With r2SCAN+rVV10 with HSE06 band edges, we obtain for the Mo2B(001)/ZnIn2Se4(100) interface (remark: this method failed a lab check: a barrier's change between two metals on one substrate) an electron barrier of 0.42 eV and a hole barrier of 1.39 eV.
With r2SCAN with HSE06 band edges, we obtain for ZrAg on Si(110) (remark: this method failed its lab check) an electron barrier of 0.26 eV and a hole barrier of 0.85 eV.
Calculations on the FeCo(110)/Cs2O(0001) interface with r2SCAN+rVV10 with HSE06 band edges (remark: this method failed a lab check: a barrier's change between two metals on one substrate) yield an electron barrier of 1.66 eV and a hole barrier of 0.61 eV.
Calculations on a CaAu5/6H-SiC(000-1) Schottky junction with r2SCAN with HSE06 band edges (remark: this method failed its lab check) yield an electron barrier of 0.60 eV and a hole barrier of 2.31 eV.